DFT results

[r²SCAN] SrYRh4 (space group F-43m, cubic): heat of formation = -0.51 eV/atom
[r²SCAN] Mg14SiBi (space group Amm2, orthorhombic): heat of formation = 0.03 eV/atom
[r²SCAN] Cu3Pt3Se8 (space group R-3m, rhombohedral): heat of formation = -0.33 eV/atom
[r²SCAN] ThB12 (space group Fm-3m): heat of formation = -0.26 eV/atom
[r²SCAN] β′-CuZn: heat of formation = -0.11 eV/atom [experimental value: formation enthalpy = -23 kJ/mol, or -0.12 eV/atom]
[r²SCAN] Sc2VCo2 (space group C2/c, monoclinic): heat of formation = -0.12 eV/atom
[r²SCAN] Hf3FeRh2GaAl2 (space group Imm2, orthorhombic): heat of formation = -0.70 eV/atom
[r²SCAN] Ba2Au4Ga3Ge (space group P-4m2, tetragonal): heat of formation = -0.60 eV/atom
[r2SCAN+U] Ag2FeNpO6 (space group C2/m): heat of formation = -1.70 eV/atom
[r2SCAN+rVV10] C12H13FO4 (space group P2_1, monoclinic): heat of formation = -0.38 eV/atom
[r²SCAN] MgInGaS4 (space group Imma, orthorhombic): heat of formation = -1.03 eV/atom
[r2SCAN+rVV10] VF5 (space group P2_12_12_1, orthorhombic): heat of formation = -2.95 eV/atom [experimental value: VF5 (orthorhombic, Pnma): formation enthalpy = -1481 kJ/mol]
[r²SCAN] Tb3Co4Sn13 (space group Pm-3n, cubic): heat of formation = -0.26 eV/atom
[r²SCAN] ScNi2Al3 (space group P6/mmm, hexagonal): heat of formation = -0.65 eV/atom
[r²SCAN] SrMn2S4 (space group Fdd2, orthorhombic): heat of formation = -1.32 eV/atom
[r2SCAN+rVV10] ordered RbYSe0.5S1.5 (space group P3m1, trigonal): heat of formation = -2.14 eV/atom
[r²SCAN] EuCd(OH)2Cl2 (space group P3m1, trigonal): heat of formation = -1.77 eV/atom
[r²SCAN] Ac6WO12 (space group R-3, rhombohedral): heat of formation = -3.43 eV/atom
[r²SCAN] YZnInS3 (space group Cmcm, orthorhombic): heat of formation = -1.35 eV/atom
[r2SCAN+rVV10] C9H25NOPbSi2 (space group P-1, triclinic): heat of formation = -0.28 eV/atom
[r²SCAN] TiNb2Au (space group P4mm, tetragonal): heat of formation = -0.18 eV/atom
[r²SCAN] LiSbSeS (space group Cc, monoclinic): heat of formation = -0.73 eV/atom
[r2SCAN+rVV10] C15H9BrMnN3O3 (space group P-1, triclinic): heat of formation = -0.23 eV/atom
[r²SCAN] NaYRuH6 (space group F-43m, cubic): heat of formation = -0.59 eV/atom